First-principles data

RPBE on rescaled r2SCAN geometries run on Ir (Fm-3m), cleavage through a sheet of Te on Ir sites in the (111) plane, 3.91 Te per nm² or 1 per 4 primitive cells of the plane, neutral cell, cut between atomic planes 2.22 Å apart (remark: the same calculation in r2SCAN missed its lab check) finished: change in relaxed work of separation per Te atom (bulk-to-surface segregation energy, negative if embrittling) = -2.99 eV, relaxed (W_sep − W_sep,pure)/W_sep,pure = -44.1 %